First-principles data

| formula | space group | system | method | result |
|---|---|---|---|---|
| MgZn2O3 | #119 | under biaxial strain of -1.2% in the (001) plane | GGA-PBEsol | frequency of the lowest Γ-point optical mode (negative values denote imaginary frequencies) 114.3 cm^-1 |
| Ti3CN2 | #12 | under biaxial strain of -3% in the (001) plane | GGA-PBEsol | longest C–neighbour distance in the first coordination sphere 2.099 angstrom; strain perpendicular to the (001) plane 1.888 % |
| B2 CuPd | - | under biaxial strain of +2% in the (001) plane | r²SCAN | avg. Fermi velocity v_F 4.124 10⁵ m/s; ΔE vs. the undeformed cell 3.192 meV atom⁻¹; half-trace of the in-plane stress tensor (compression negative) 1.916 GPa |
| Ba3AlAs3 | #64 | sheared by +2.25% between the [010] and [001] axes | PBE+D3(BJ) | directional harmonic mean hole mass ⟨1/m_h*⟩⁻¹ 0.785 m0 |